RhMnYGe2 (I-4m2, no. 119) by r2SCAN => EFG V_zz (Rh) 2.02 ×10²¹ V/m², asymmetry parameter of the electric field gradient at Rh 0.22, EFG V_zz (Ge) 5.55 ×10²¹ V/m², asymmetry parameter of the electric field gradient at Ge 0.90, size of the Ge NMR quadrupolar coupling C_Q 26.3 MHz, max. NQR freq. (Ge) 4.08 MHz
AlAuZr (P-6m2, no. 187) by r2SCAN => interband imaginary permittivity ε″ at 3 eV 12, interband imaginary permittivity ε″ at 5 eV 9.4
Cu3Zn3(AsO4)4 (P21/c) by r2SCAN+U => calculated direct gap E_g^dir 2.10 eV
PdRhNi (Cm, no. 8) by r2SCAN => ω_p 5.19 eV, rms band velocity at the Fermi level 3.64 ×10⁵ m/s, figure of merit ρ_0λ 7.80 ×10⁻¹⁶ Ω m², lowest Drude plasma frequency 4.31 eV, highest plasma frequency ω_p in any direction 6.27 eV, resistivity scaling figure of merit ρλ for the best axis 5.33 ×10⁻¹⁶ Ω m²
OsHBrCl6 (P1) by r2SCAN+rVV10 => electron effective mass parallel to the layers 2.7 m_0, electron effective mass m_n* (density of states) 4.5 m_0, conduction-band effective DOS at room temperature 2.4e+20 cm^-3, energy difference from the first conduction band to the next with the same spin 0.34 eV, effective mass (holes) 3.1 m_0, m_h* (∥ layers) 2.1 m_0
CsCl-type PtHf by r2SCAN => interband imaginary permittivity ε″ at 3 eV 2.1, interband imaginary permittivity ε″ at 5 eV 19
InPtHo (P-62m, no. 189) by r2SCAN => elastic tensor component C11 162 GPa, elastic tensor component C12 97.5 GPa, elastic tensor component C13 97.2 GPa, elastic tensor component C33 123 GPa, elastic tensor component C44 52.9 GPa
Na2N2H18B12 (P-3m1, no. 164) by HSE06 => calculated direct gap E_g^dir 6.59 eV, calculated band gap with SOC 6.57 eV
InBeRbCl4 (P21/m, no. 11) by r2SCAN+rVV10 => electron effective mass m_n* (density of states) 2.4 m_0, conduction-band effective DOS at room temperature 9.3e+19 cm^-3, energy separation to the next conduction band 0.33 eV, effective mass (holes) 1.9 m_0, hole density-of-states effective mass 6.5 m_0, effective density of states in the valence band at room temperature 4.2e+20 cm^-3
Pt3FeLa2As4 (P-4m2, no. 115) by r2SCAN => V/N 19.5 Å³ per atom
ordered Ba0.2Ca0.8Se (C2/m, no. 12) by r2SCAN+rVV10 => EFG V_zz (Ba) 3.87 ×10²¹ V/m², asymmetry parameter of the electric field gradient at Ba 0.43, size of the Ba NMR quadrupolar coupling C_Q 22.1 MHz, max. NQR freq. (Ba) 11.4 MHz
Ga9Rh2La (P6/mmm, no. 191) by r2SCAN => μ_La 0.05 μ_B